Simulation summary

At the r²SCAN level, a Zn atom (bonded to 4 O; 2.42 Å from the defect) (the lower in coupling of 2 such) at an O vacancy holding two H (charge +2; as one H on metal and a hydroxyl; the missing O was bonded to 2 Ga and 1 Zn; nearest metals Ga at 1.8 Å, Zn at 1.9 Å, Ga at 2.4 Å, In at 2.8 Å and Zn at 3.6 Å) in a-InGaZnO₄ cooled at a rate of 270 × 10¹² K/s (remark: such values missed their lab check; a learned potential made the glass; includes a lasting rearrangement of the glass) shows a quadrupole coupling C_Q of ⁶⁷Zn of -14.3 MHz and a field-gradient asymmetry η of 0.75.
According to transition-state theory on rev-vdW-DF2//r2SCAN+rVV10, the reaction As (second layer) + Si (top layer) → As (top layer) + Si (second layer) (direct exchange between the top two layers; the two bonded atoms swap places directly, with no adatom or vacancy to help) on clean Si(001)-(2×1) surface, εxx = εyy = +3.0% (2.51 nm² cell) (remark: not checked against measurements; a bare dimer is flat rather than buckled in some state; a higher saddle may lie on the way; a structure isn't fully relaxed; its electronic state is in doubt; on this stretched face a flat dimer may be lower) has a log10 of the rate constant of crossing the barrier in s⁻¹ (400 °C) of 4.5, a log10 of the rate constant of crossing the barrier in s⁻¹ (600 °C) of 6.5, a log10 of the rate constant of crossing the barrier in s⁻¹ (800 °C) of 7.7 and a log10 of the rate constant of crossing the barrier in s⁻¹ (1000 °C) of 8.6.
According to HISS + transition-state theory with a kT/h prefactor, the dangling bond of a carbon antisite (top-layer silicon site, bonded to three carbon atoms) near the polar-face 4H-SiC–SiO₂ interface of model 4 (0.9 Å into the 4H-SiC from interface 1, the Si face, (0001), of 4H-SiC against SiO2, total charge +1, reaction: C-H + H in a bond of the channel → bare C + H2) (remark: one path at one site in one model; the bonds that change differ from those named; the same calculation in HSE06 missed its lab check) has a log10 of the zero-point-corrected reverse rate per second (at 125 °C) of 2.4 and a log10 of the zero-point-corrected reverse rate per second (at 400 °C) of 6.9.
According to r2SCAN+rVV10, wurtzite AlN with B on 8.33% of the cation sites (stress-free, one quasi-random Al44B4N48 cell, single domain) (remark: not checked against measurements) has a piezoelectric constant e33 of 1.39 C/m², a piezoelectric constant e31 of -0.54 C/m², a piezoelectric constant e15 of -0.24 C/m² and a piezoelectric constant e31,f of a clamped film of -0.93 C/m².
According to HSE, Hf-site Cr (CrHf) in m-hafnium dioxide (charge -2, spin 2, about C1 symmetry, nucleus: O with 3 Hf at 2.05 to 2.13 Å, 3.31 Å from the atom with the most spin) has a principal ¹⁷O hyperfine value (smallest in size) of -0.64 MHz, a principal ¹⁷O hyperfine value (middle in size) of -0.66 MHz, a principal ¹⁷O hyperfine value (largest in size) of -2.21 MHz and a core-polarization part of the isotropic ¹⁷O hyperfine coupling of 0.20 MHz.
According to HSE, the chlorine-on-oxygen substitutional defect in amorphous indium-gallium-zinc oxide (In:Ga:Zn molar ratio of 5:1:3) (at an O site originally bonded to Ga at 1.79 Å, Zn at 1.88 Å, In at 2.10 Å) (remark: a learned potential made the glass; not checked against measurements; one site in one model) has a reaction energy of filling the O vacancy (negative if favourable) (from ½Cl2, charge 0 when empty and +1 when filled, Fermi level at the conduction band minimum) of -1.28 eV and a reaction energy of filling the O vacancy (negative if favourable) (from ½Cl2, charge +2 when empty and +1 when filled, Fermi level at the conduction band minimum) of -0.58 eV.
At the harmonic transition-state theory on r2SCAN+rVV10//rev-vdW-DF2 level, the elementary step CCCHO* + O* → CCCO* + OH* on Ru(101̄5) (remark: the same calculation in rev-vdW-DF2 missed its lab check on barriers) shows a log10 of the forward rate constant in s⁻¹ (200 °C, per site at unit coverages) of -4.5, a log10 of the forward rate constant in s⁻¹ (300 °C, per site at unit coverages) of -1.4, a log10 of the forward rate constant in s⁻¹ (400 °C, per site at unit coverages) of 0.9 and a log10 of the backward rate constant in s⁻¹ (300 °C, per site at unit coverages) of 0.4.
At the CCSD(T)//ωB97X-D3(BJ) level, gaseous MoOCl(OMe) (name: chloro(methoxo)oxomolybdenum) (remark: not checked against measurements) shows a vertical ionization energy of 8.46 eV, an adiabatic ionization energy of 8.13 eV, a vertical electron affinity of 1.39 eV, an adiabatic electron affinity of 1.57 eV and an anion vertical detachment energy of 1.69 eV.